Crystal; Symmetry; Method; Remark; Heat of formation [eV/atom]
Na₉PTe₃; Pm-3m, cubic; PBEsol+D3(BJ); -; -0.77
CdSnSTe; P4/mmm, tetragonal; PET-MAD-S 1.6 (machine-learned potential); -; -0.36
LaY4; I4/m; r2SCAN+D3(BJ)-ATM; -; 0.05
RuNb₃C₂N₂; P3m1, trigonal; BEEF-vdW; -; -0.35
W₂AlC; P6₃/mmc, hexagonal; WC; doubtful: it includes the strain energy of another functional's geometry; -0.03
LiScTi₂O₆; R3, rhombohedral; RPA@r2SCAN; -; -3.23
BaSiN₂O₈; C2/m, monoclinic; RPA@r2SCAN; -; -1.05
Pt₃Ni₂CuAl₆; Cmmm, orthorhombic; DFT-PBEsol; -; -0.73
FeRu₆Sb; P4/mmm, tetragonal; DFT-PBEsol; -; 0.18
Sc₅Ir₄Pd; P4/mmm, tetragonal; MACE-MPA-0 (machine-learned potential); -; -1.00
C₁₄H₂₄CoN₂O₁₅As₄; C2/c, monoclinic; rVV10; -; -0.56
BaCaPb; P4/nmm, tetragonal; rVV10; -; -0.57
In₃Sb₂Te; P6₃/mmc, hexagonal; PET-MAD-S 1.6 (machine-learned potential); -; -0.16
Ce2CoIr3B4C2; C222; DFT-r2SCAN; -; -0.64
ZnIn₂S₂TeSe; P1, triclinic; SevenNet-l3i5 (machine-learned potential); -; -0.56
Fe₅PtPdNi₃; Amm2, orthorhombic; PET-OMat-S (machine-learned potential); -; -0.09